When the neutral Ptᵢ defect in Pt (space group #166) (biaxially strained by +2.4% in the (111) plane, supercell of 27 atoms, pure-element chemical potentials) is calculated with LDA (remark: doubtful), the defect formation energy is 6.63 eV.